{"formula": "substitutional C on an O site near the amorphous SiO₂/amorphous InGaZnO₄ interface", "case": "5.4 Å into the amorphous InGaZnO4 from interface 1", "xc": "r²SCAN", "remark": "one site in one model; the glass itself may hold the carrier; includes a wider rearrangement of the stack; a lower state of another sort isn't counted; an unsure charge correction; its depth differs with its charge; the same calculation in HSE06 missed its lab check", "thermodynamic charge-state transition energy (+6/+4) measured from the valence band top of amorphous InGaZnO₄ [eV]": 1.14}